When the In vacancy complexed with a Zn-on-In substitution in bixbyite In₂O₃ (space group #206) (charge -1, spin 1/2, on the In site with 6 O at a mean 2.18 Å and the In site with 6 O at a mean 2.19 Å, about C1 symmetry, nucleus: In with 6 O at 2.14 to 2.35 Å, 3.21 Å from the atom with the most spin) is calculated with r²SCAN on HSE06 geometries, the NQCC of ¹¹⁵In is 166 MHz and the integrated spin magnetization in the atom's Voronoi volume is -0.002 electrons.

When a Zn antisite on the Ga site complexed with a Zn antisite on the Ga site in InGaZnO₄ (space group #10) (Ga and Zn ordered in rows, charge 0, spin 1, about C2h symmetry, nucleus: In with 6 O at 2.15 to 2.21 Å, 4.62 Å from the atom with the most spin, mean of 4 alike) is calculated with r²SCAN on HSE06 geometries, the NQCC of ¹¹⁵In is 149 MHz and the integrated spin magnetization in the atom's Voronoi volume is 0.000 electrons.